InGaZnO4 in a low-density amorphous state at 5.24 g/cm³, O atom (bonded to 2 In, 1 Ga and 1 Zn at 1.93 to 2.28 Å), no defects, quench #4; HSE06 on r2SCAN geometries (remark: such values missed their lab check; a learned potential made the glass); ¹⁷O quadrupole coupling C_Q (eQV_zz/h): -1.77 MHz
amorphous In-Ga-Zn oxide (In:Ga:Zn = 1:3:2), O atom (bonded to 2 Ga and 1 Zn; 3.53 Å from the defect) at interstitial H (charge +1; as a hydroxyl; nearest metals Ga at 2.4 Å, Zn at 2.5 Å, Ga at 2.9 Å, In at 3.0 Å and In at 3.0 Å); r²SCAN (remark: such values missed their lab check; a learned potential made the glass); ¹⁷O quadrupole coupling C_Q (eQV_zz/h): 5.98 MHz; asymmetry parameter of the nuclear quadrupole interaction: 0.49
amorphous In-Ga-Zn oxide (In:Ga:Zn = 5:1:6), O atom (bonded to 2 In and 1 Zn at 1.86 to 2.08 Å), defect-free, quenched sample 1; LAK on r2SCAN geometries (remark: such values missed their lab check; a learned potential made the glass); ¹⁷O quadrupole coupling C_Q (eQV_zz/h): 2.80 MHz
amorphous In-Ga mixed oxide with a molar In-to-Ga ratio of 3:1, O atom (of a hydroxyl; neighbours In at 2.08 Å (which has 5 O), In at 2.19 Å (6 O); H at 0.970 Å; 0.97 Å from the defect) at interstitial H (charge +1; as a hydroxyl; nearest metals In at 2.6 Å, In at 2.6 Å, Ga at 2.8 Å, In at 2.8 Å and In at 3.2 Å); HSE06 on r2SCAN geometries (remark: such values missed their lab check; a learned potential made the glass; includes a lasting rearrangement of the glass); ¹⁷O quadrupole coupling C_Q (eQV_zz/h): -6.86 MHz; asymmetry parameter of the nuclear quadrupole interaction: 0.48
amorphous In-Ga-Zn oxide (In:Ga:Zn = 1:1:2), O atom (bonded to 1 Ga and 2 Zn; 1.91 Å from the defect) at interstitial H (charge -1; as a hydroxyl; nearest metals Zn at 2.3 Å, In at 2.5 Å, In at 2.8 Å, Zn at 2.8 Å and Ga at 3.1 Å); LAK on r2SCAN geometries (remark: such values missed their lab check; a learned potential made the glass; it may ionize in a larger cell; metals trap two of the electrons, and in HSE06 such forms are almost never as stable as charge +1; includes a lasting rearrangement of the glass); ¹⁷O quadrupole coupling C_Q (eQV_zz/h): 3.25 MHz
amorphous 3:1:2 indium-gallium-zinc oxide, O atom (bonded to 1 In, 2 Ga and 1 Zn; 3.11 Å from the defect) at an O vacancy (charge +2; the missing O was bonded to 2 In and 1 Ga; nearest metals In at 2.2 Å, In at 2.5 Å, Ga at 3.0 Å, Ga at 3.1 Å and In at 3.3 Å); HSE06 on r2SCAN geometries (remark: such values missed their lab check; a learned potential made the glass; includes a lasting rearrangement of the glass); ¹⁷O quadrupole coupling C_Q (eQV_zz/h): -3.92 MHz
amorphous 2:2:1 indium-gallium-zinc oxide, O atom (bonded to 3 In and 1 Zn at 2.09 to 2.26 Å), no defects, quench #4; HSE06 on r2SCAN geometries (remark: such values missed their lab check; a learned potential made the glass; the sign means little, as η is near 1); ¹⁷O quadrupole coupling C_Q (eQV_zz/h): -2.07 MHz
amorphous 1:1:4 indium-gallium-zinc oxide, O atom (bonded to 3 In and 1 Zn; 3.90 Å from the defect) at interstitial H (charge -1; as a hydroxyl; nearest metals Ga at 2.5 Å, Zn at 2.7 Å, In at 2.8 Å, Ga at 3.4 Å and Zn at 3.6 Å); HSE06 on r2SCAN geometries (remark: such values missed their lab check; a learned potential made the glass; metals trap two of the electrons, and in HSE06 such forms are almost never as stable as charge +1; includes a lasting rearrangement of the glass); ¹⁷O quadrupole coupling C_Q (eQV_zz/h): 2.53 MHz
amorphous 4:1:1 indium-gallium-zinc oxide, O atom (bonded to 3 In at 2.05 to 2.07 Å), no defects, quench #4; r2SCAN with semicore states (remark: such values missed their lab check; a learned potential made the glass); ¹⁷O quadrupole coupling C_Q (eQV_zz/h): 6.02 MHz
non-crystalline Ga2O3, O atom (bonded to 3 Ga at 1.84 to 1.87 Å), no defects, quench #3; HSE06 on r2SCAN geometries (remark: such values missed their lab check; a learned potential made the glass); ¹⁷O quadrupole coupling C_Q (eQV_zz/h): 6.01 MHz
amorphous 5:1:3 indium-gallium-zinc oxide, O atom (bonded to 3 In; 2.89 Å from the defect) at an O vacancy (charge 0; the missing O was bonded to 1 Ga and 2 Zn; nearest metals Ga at 1.6 Å, Zn at 1.7 Å, Zn at 1.8 Å, In at 3.0 Å and Ga at 3.4 Å); LAK on r2SCAN geometries (remark: such values missed their lab check; a learned potential made the glass); ¹⁷O quadrupole coupling C_Q (eQV_zz/h): 5.48 MHz
amorphous In-Ga-Zn oxide (In:Ga:Zn = 2:1:2), O atom (bonded to 1 In, 1 Ga and 1 Zn; 3.11 Å from the defect) at an O vacancy holding two H (charge 0; as two H on metals; the missing O was bonded to 2 In, 1 Ga and 1 Zn; nearest metals Zn at 1.9 Å, In at 2.2 Å, Ga at 2.3 Å, In at 2.6 Å and Zn at 3.1 Å); HSE06 on r2SCAN geometries (remark: such values missed their lab check; a learned potential made the glass; includes a lasting rearrangement of the glass); ¹⁷O quadrupole coupling C_Q (eQV_zz/h): 4.67 MHz